Crystal; System; Method; Remark; Energy of the heaped or upright form less the flat-lying form [eV]
Pd_4 cluster on the clean TiN(100) surface; without surface reaction; DFT (PBEsol); the same calculation in r2SCAN+rVV10 missed its lab check; -0.47
Cu_6 supported on non-terminated Si(100) with a p(2×2) buckled-dimer structure; without surface reaction; HSE06+D3(BJ)//r²SCAN+rVV10; "the same calculation in r2SCAN+rVV10 missed its lab check; an atom lies within the surface"; 0.46